Simulation summary

* SrCaCl2Br2 (P-1): optB88-vdW energy of mixing from SrClBr and CaClBr in the P21/m structure 4.475 meV/atom
* magnesium platinum gallium germanide Mg3PtGa3Ge2 (P-62m, hexagonal): r2SCAN-L energy of formation -0.33 eV/atom